Formula	Symmetry	Theory	Result
In2HfTeO8	Cmmm	r²SCAN	hole mass along the a-axis 0.57 m0; effective mass of holes in the c direction 2.1 m0; hole effective mass along b 5.1 m0
CsRa2BiO5	Immm	r²SCAN	electron effective mass along the c axis 0.48 m0; m_e* along a 0.52 m0; electron effective mass along the b axis 0.98 m0
ScCo2NiC	P4/mmm	r²SCAN	C 2p electron count per atom (filled states) 3.7; normalized first moment of the occupied C 2p projected density of states about E_F -5.43 eV
MnPd3Pt4	C2/m	r²SCAN	enthalpy of formation -0.2 eV atom⁻¹
KYTeS	R3m	HSE	theoretical smallest valence-to-conduction band separation at the same k-point 2.94 eV; theoretical SOC-corrected band gap 1.73 eV; theoretical lowest direct energy gap with spin–orbit effects 2.86 eV
SrAu5Sn2	Immm	r²SCAN	R(450 nm) 55 %; R(550 nm) 65 %; R(633 nm) 64 %; R(650 nm) 64 %
CuZr6N4	Cmcm	r²SCAN	unscreened Drude ħω_p 2.90 eV; minimum principal-axis bare plasma energy ħω_p,min 2.67 eV; lowest-energy plasmon 15.70 eV; Q_LSP (−ε′/ε″) at 633 nm 0.24; solar absorptance of an opaque sample 42 %; daylight transmittance of a 10 nm film 28 %
Rb2MnSnS4	I-4	r2SCAN+rVV10	mean combined spin moment of each Mn atom and the polarization it induces 5 μB
CaNiZn11	C2/m	r²SCAN	absorption cross section per particle volume (C_abs/V) for a small sphere immersed in water, 400 to 700 nm 12 μm²/μm³; absorption cross section per particle volume (C_abs/V) for a small sphere immersed in water, 700 to 1350 nm 3.5 μm²/μm³
La3Pd3Te4	I-43d	r2SCAN+rVV10	DOS(E_F) 0.74 per eV per atom
YHfAu6	Pmm2	r²SCAN	average Bader charge of Y 1.86 e; average Bader charge of Hf 1.95 e; average Bader charge of Au -0.63 e
Sr2MnAlSe5	Cmc2_1	r2SCAN+rVV10	enthalpy of formation -1.5 eV atom⁻¹
C18H22Cl4N6O4Pt	P-1	r2SCAN+rVV10	theoretical smallest valence-to-conduction band separation at the same k-point 2.20 eV; theoretical SOC-corrected band gap 2.18 eV
CoGa2	I4/mmm	r²SCAN	Co 3d electron count per atom (filled states) 8.0; normalized first moment of the occupied Co 3d projected density of states about E_F -1.69 eV; Ga 4s electron count per atom (filled states) 1.1; normalized first moment of the occupied Ga 4s projected density of states about E_F -6.61 eV; Ga 4p electron count per atom (filled states) 2.1; normalized first moment of the occupied Ga 4p projected density of states about E_F -3.70 eV
BaAgCoF6	P1	r2SCAN+U	C45 -0.7 GPa; C46 4.5 GPa; C56 0.1 GPa
PdAlF6	P-1	r²SCAN	theoretical smallest valence-to-conduction band separation at the same k-point 1.15 eV